Computed values

LiBaBi (P4/nmm, no. 129), neutral Li vacancy defect, 24-atom cell, from the pure elements / r2SCAN meta-GGA / energy of formation: 1.44 eV
ordered Hf0.5Ti0.5MoN (Imma, no. 74) / r2SCAN meta-GGA / E_form: -1.21 eV per atom